{"compound": "MgZnSe2", "space_group": "R3m", "system": "-3.6% biaxial strain in the (0001) plane", "method": "GGA-PBEsol", "E_strain [meV/atom]": 22.11, "average in-plane stress (σxx + σyy)/2 (tensile > 0) [GPa]": -4.019}
{"compound": "Na2Bi2O2SSe", "space_group": "P4mm", "system": "under uniaxial strain of +1.5% in the [001] direction, other dimensions fixed", "method": "OFR2", "E_strain [meV/atom]": 0.956, "uniaxial stress σ (positive in tension) [GPa]": 1.405}
{"compound": "AcKSe2", "space_group": "R-3m", "system": "-2% biaxial strain in the (0001) plane", "method": "r²SCAN+D3(BJ)", "E_strain [meV/atom]": 6.401, "average in-plane stress (σxx + σyy)/2 (tensile > 0) [GPa]": -1.538}
{"compound": "Sc2InAlN4", "space_group": "R-3m", "system": "+1.5% biaxial strain in the (0001) plane", "method": "r²SCAN", "E_strain [meV/atom]": 7.280, "average in-plane stress (σxx + σyy)/2 (tensile > 0) [GPa]": 7.237}
{"compound": "ZrAuAl", "space_group": "F-43m", "system": "+2% biaxial strain parallel to (001), zero out-of-plane strain", "method": "PET-OMat-S (machine-learned potential)", "E_strain [meV/atom]": 12.81, "average in-plane stress (σxx + σyy)/2 (tensile > 0) [GPa]": 4.678}
{"compound": "Ga2MoWO8F2", "space_group": "P-4m2", "system": "under uniaxial strain of +1.6% in the [100] direction, other dimensions fixed", "method": "PET-OMat-S+D3(BJ) (machine-learned potential)", "E_strain [meV/atom]": 2.131, "uniaxial stress σ (positive in tension) [GPa]": 3.155}
{"compound": "Y2C3N6", "space_group": "C2/m", "system": "(001) plane strained biaxially by -2.4%", "method": "GGA-PBEsol", "E_strain [meV/atom]": 7.919, "average in-plane stress (σxx + σyy)/2 (tensile > 0) [GPa]": -4.408}
{"compound": "MgHg2Zn3Te6", "space_group": "P3m1", "system": "under uniaxial strain of -3.6% in the [0001] direction, other dimensions fixed", "method": "vdW-DF3-opt1", "E_strain [meV/atom]": 11.85, "uniaxial stress σ (positive in tension) [GPa]": -3.180}
{"compound": "ordered GaSb0.75P0.25", "space_group": "P-43m", "system": "uniaxially strained by -4.5% along [111]", "method": "HISS", "E_strain [meV/atom]": 21.70, "uniaxial stress σ (positive in tension) [GPa]": -5.915}
{"compound": "BaCdOSe", "space_group": "P63mc", "system": "-0.75% biaxial strain in the (0001) plane", "method": "GGA-PBEsol", "E_strain [meV/atom]": 0.887, "average in-plane stress (σxx + σyy)/2 (tensile > 0) [GPa]": -0.718}
{"compound": "GaAlAsSb", "space_group": "R3m", "system": "(0001) plane strained biaxially by -1%", "method": "LAK", "E_strain [meV/atom]": 2.080, "average in-plane stress (σxx + σyy)/2 (tensile > 0) [GPa]": -1.292}
{"compound": "KBe2BO3F2", "space_group": "R32", "system": "-2.25% biaxial strain in the (10-10) plane", "method": "GGA-PBEsol", "E_strain [meV/atom]": 4.917, "average in-plane stress (σxx + σyy)/2 (tensile > 0) [GPa]": -3.014}
{"compound": "B3 aluminium arsenide", "system": "under +4.5% shear between [001] and [110]", "method": "PET-MAD-S 1.6 (machine-learned potential)", "E_strain [meV/atom]": 7.540, "shear stress [GPa]": 2.366}
{"compound": "Al2B6N5P3", "space_group": "P3m1", "system": "(0001) plane strained biaxially by -4.5%", "method": "PET-OMAD-S (machine-learned potential)", "E_strain [meV/atom]": 55.76, "average in-plane stress (σxx + σyy)/2 (tensile > 0) [GPa]": -22.68}
{"compound": "strontium dioxide", "space_group": "Cmcm", "system": "+2% biaxial strain parallel to (001), zero out-of-plane strain", "method": "r²SCAN+D3(BJ)", "E_strain [meV/atom]": 6.183, "average in-plane stress (σxx + σyy)/2 (tensile > 0) [GPa]": 2.713}
{"compound": "Sn3Pb3S2Se4", "space_group": "C2", "system": "(010) plane strained biaxially by +1%", "method": "AM05", "E_strain [meV/atom]": 1.648, "average in-plane stress (σxx + σyy)/2 (tensile > 0) [GPa]": 0.984}
{"compound": "SrRu2O6", "space_group": "P-31m", "system": "(10-10) plane strained biaxially by +1.6%", "method": "rVV10", "E_strain [meV/atom]": 2.367, "average in-plane stress (σxx + σyy)/2 (tensile > 0) [GPa]": 1.862}
{"compound": "rock-salt ZnO", "space_group": "Fm-3m", "system": "-1% uniaxial strain along [001]", "method": "rigid-ion Morse (force field)", "E_strain [meV/atom]": 0.773, "uniaxial stress σ (positive in tension) [GPa]": -2.801}
{"compound": "ordered Hf0.5Zr0.5Mn2", "space_group": "F-43m", "system": "uniaxially strained by -1% along [110]", "method": "HSE", "remark": "doubtful", "E_strain [meV/atom]": 1.011, "uniaxial stress σ (positive in tension) [GPa]": -1.818}
{"compound": "cubic mercury(II) telluride", "space_group": "F-43m", "system": "uniaxially strained by -1% along [111]", "method": "HSEsol", "E_strain [meV/atom]": 0.162, "uniaxial stress σ (positive in tension) [GPa]": -0.466}
{"compound": "Na2LiRhCl6", "space_group": "R3", "system": "+1.6% uniaxial strain along [0001]", "method": "r²SCAN+rVV10+SOC", "E_strain [meV/atom]": 0.389, "uniaxial stress σ (positive in tension) [GPa]": 0.339}
{"compound": "A-gadolinium sesquioxide", "system": "(10-10) plane strained biaxially by -3.6%", "method": "rigid-ion Morse (force field)", "E_strain [meV/atom]": -5.705, "average in-plane stress (σxx + σyy)/2 (tensile > 0) [GPa]": 0.742}
{"compound": "GaAlB2N4", "space_group": "R3m", "system": "(0001) plane strained biaxially by +2%", "method": "PET-MAD-S 1.6 (machine-learned potential)", "E_strain [meV/atom]": 11.61, "average in-plane stress (σxx + σyy)/2 (tensile > 0) [GPa]": 10.70}
{"compound": "Ba2LaNbO6", "space_group": "R-3", "system": "(0001) plane strained biaxially by +1.6%", "method": "GGA-PBEsol", "E_strain [meV/atom]": 5.671, "average in-plane stress (σxx + σyy)/2 (tensile > 0) [GPa]": 3.576}